First-principles data

Formula; Case; Theory; Remark; Result
OH-terminated SiO2(101) (α-cristobalite, single silanols, 4.9 OH nm⁻²); etch step (*O)3Si(OH) + H2O(g) → (*O)2Si(OH)2 + *OH (H2O breaking the Si-O back bond, with a neighbouring group of the surface as the proton's relay), supercell cross-section 1.63 nm²; r2SCAN+rVV10; -; "vacuum-aligned HOMO level of the starting slab -8.31 eV; lowest unoccupied level of the slab relative to the vacuum level before reaction -1.60 eV; transition-state shift in the cell's outward dipole moment, referenced to the surface before the step -0.06 e Å"
partially Cl-substituted Si(100)-(2×1):H (one H per dimer atom, 0.8 H nm⁻² exchanged for Cl); 1.18 nm^2 surface supercell; r2SCAN+rVV10; this method missed its lab check on level shifts; "HOMO level of the slab relative to vacuum -5.42 eV; slab EC relative to the vacuum level -3.99 eV"
(-111) surface of monoclinic HfO2, bare at first, after ligand exchange of 5.3 O per nm² at a ratio of 2 F per O; 1.31 nm^2 surface supercell; r2SCAN+rVV10; -; "HOMO level of the slab relative to vacuum -8.43 eV; slab EC relative to the vacuum level -4.00 eV"
OH- and NH-terminated β-Si3N4(0001) (6.0 OH/nm², 6.0 NH/nm²); simulation cell cross-section 1.50 nm²; HSE06-D3(BJ)//r2SCAN+rVV10; "one edge is a state of the slab's back; the slab has a lower form"; "E_HOMO − E_vac of the slab -7.25 eV; lowest unoccupied eigenvalue of the slab, aligned to the vacuum level -2.17 eV"